formula & case & method & remark & base-10 logarithm of the reactive sticking coefficient, 250 °C \\
\hline
bare TiN(100) & reaction Mo(MeCp)(CO)2(NO) → O* + C8H7MoNO2* (Mo(MeCp)(CO)2(NO) = dicarbonyl(methylcyclopentadienyl)(nitrosyl)molybdenum) at a full inhibitor layer of aniline (bound by aniline → C6H6N* + ½ H2; 4.5 per nm²), less one molecule per cell,, 1.78 nm² cell, gas at 10 Pa & transition-state theory on optB88-vdW//r²SCAN+rVV10 & not checked against measurements; from a constrained structure, not a true saddle; the top may be a constrained point on the way into the layer; with estimated vibrations & -3.6 \\